DFT results

- SrCaCd4Bi4 (P2/m), +1.5% biaxial strain in the (001) plane: DFT-PBEsol longest Bi bond length in the first coordination shell 3.406 Å, strain perpendicular to the (001) plane -1.247 %
- Sc<sub>2</sub>In<sub>3</sub>GaN<sub>6</sub> (Cm), ε<sub>biax</sub> = +2.4% in the (001) plane, all other strains zero: DFT-PBEsol (remark: doubtful) ΔE vs. the undeformed cell 17.19 meV per atom
- Ge<sub>2</sub>As<sub>2</sub>Te<sub>5</sub> (P-3m1), uniaxial [11-20] strain of +1%: PBE0@PBE (remark: doubtful: the step to a band edge, which was taken from another method's bands, may not hold here) computed E<sub>g</sub>^dir 1.090 eV
- InGaSTe (Pmn21), -3% uniaxial strain along [100]: HSE06@PBE (remark: doubtful) computed band gap E<sub>g</sub> 1.19 eV